DFT results

[r2SCAN+rVV10] (11-23) NOTi₃ surface (No. 161): E_surf = 2.2 J/m^2
[r2SCAN+rVV10] (112) CsF₄Tl₃ surface (No. 129): E_surf = 0.2 J/m^2
[r2SCAN meta-GGA] (30-31) Be₃Cu surface (No. 194): E_surf = 2.0 J/m^2
[DFT (PBEsol)] (310) Nb₄S₄Ta surface (No. 87): E_surf = 1.3 J/m^2
[r2SCAN meta-GGA] (10-13) Cl₃Cu₃I₃Tm surface (No. 162): E_surf = 0.1 J/m^2
[r2SCAN+rVV10] (010) NbSe₂Te₂ surface (No. 15): E_surf = 0.2 J/m^2
[r2SCAN+rVV10] (100) Cu₇In₃Pt₈ surface (No. 65): E_surf = 1.9 J/m^2
[r2SCAN meta-GGA] SnSi9 (C2/m), (110) surface: E_surf = 1.3 J/m^2
[r2SCAN+rVV10] (110) Ba₂Nb₂O₇ surface (No. 74): E_surf = 0.8 J/m^2
[r2SCAN meta-GGA] (110) N₃RuZr₅ surface (No. 123): E_surf = 1.6 J/m^2
[r2SCAN+rVV10] Rh2SbTe (P-6m2), (20-21) surface: E_surf = 1.1 J/m^2
[r2SCAN meta-GGA] LiAu7 (I4/mmm), (001) surface: E_surf = 0.9 J/m^2
[r2SCAN meta-GGA] (101) CuHf₃In₂Pt₂Sb surface (No. 119) (remark: may be polar): E_surf = 1.8 J/m^2
[r2SCAN meta-GGA] MgBe2N2 (P-3m1), (0001) surface: E_surf = 1.5 J/m^2
[r2SCAN+rVV10] (100) Hg₂InLiS₄ surface (No. 31): E_surf = 0.5 J/m^2
[r2SCAN meta-GGA] (010) Ca₂Ga₂LaO₈Y surface (No. 26): E_surf = 1.1 J/m^2
[r2SCAN meta-GGA] (10-12) GaTaTe₂ surface (No. 187): E_surf = 0.1 J/m^2
[r2SCAN+rVV10] Li16Zn8Al16Se39 (P1), (1-11) surface (remark: may be polar): E_surf = 0.7 J/m^2
[r2SCAN meta-GGA] (201) O₅SSn surface (No. 91) (remark: perhaps lowered by a distortion): E_surf = 0.8 J/m^2
[r2SCAN meta-GGA] Nb3Pt2B7 (P-3m1), (10-19) surface: E_surf = 1.5 J/m^2
[r2SCAN meta-GGA] (211) Wadsley–Roth Nb₉O₂₅P surface (No. 82) (remark: may be polar): E_surf = 1.1 J/m^2
[r2SCAN meta-GGA] (11-2) CrO₂₅Si₁₁ surface (No. 3), NM calculation (remark: may be polar): E_surf = 1.6 J/m^2
[r2SCAN meta-GGA] (100) O₅SSn₂ surface (No. 114): E_surf = 0.3 J/m^2
[r2SCAN+rVV10] TaOI3 (C2/m), (40-3) surface: E_surf = 0.1 J/m^2